Calculated properties

[r2SCAN on HSE06 geometries] wurtzite aluminum nitride in P6_3mc, Sr incorporated on the Al sublattice (Sr_Al), charge 0, spin 1/2, about Cs symmetry, nucleus: Al with 4 N at 1.87 to 1.90 Å, 3.2 Å from the atom with the most spin, mean of 2 alike: quadrupole coupling eQVzz/h of ²⁷Al = 2.43 MHz, net spin on the atom (in its Voronoi cell) = -0.001 electrons